| crystal | space group | system | method | remark | result |
|---|---|---|---|---|---|
| GaAl3PAs3 | P3m1 | neutral Ga vacancy, 32-atom cell | MS-B86bl | doubtful: the moment doesn't fit the electron count, so bands are partly filled on this k-mesh | total spin moment m<sub>s</sub> of the cell 1.111 Bohr magnetons; largest single-site spin moment (m<sub>max</sub>) 0.228 Bohr magnetons |
| AgAu<sub>2</sub> | Cmcm | (100) face, thickness t = 8.2 Å | WC | doubtful: it includes the strain energy of another functional's geometry | surface energy per unit area 1.31 J/m^2 |
| cadmium indium selenide | I-42m | neutral indium monovacancy (V<sub>In</sub>) (site 2 of 2), 28 atoms per supercell | r2SCAN meta-GGA | - | total spin moment m<sub>s</sub> of the cell 1 Bohr magnetons; largest single-site spin moment (m<sub>max</sub>) 0.258 Bohr magnetons |
| Co<sub>7</sub>Rh | P-6m2 | cobalt-site aluminum (Al<sub>Co</sub>) (site 1 of 3), 1 out of 21 | HSE06 hybrid DFT | - | average DOS within approximately ±0.4 eV of the Fermi level 0.363 states/eV per atom; spin polarisation of the electronic states near the Fermi level -37.85 %; total spin moment m<sub>s</sub> of the cell 42.49 Bohr magnetons; largest single-site spin moment (m<sub>max</sub>) 2.183 Bohr magnetons |